Calculated properties

Task: estimate the DFT (r2SCAN) result for Cl at the asymmetric 52.2° grain boundary (3 -4 0)/(2 -11 10) (Σ75) in bcc Mo (lowest arrangement found, 5.37 solute atoms per nm²) (remark: not checked against measurements; the solute changed the boundary's structure; a lower structure may exist).
Answer: segregation energy from its most stable site in bulk Mo (negative if bound) (mean per solute atom) -3.82 eV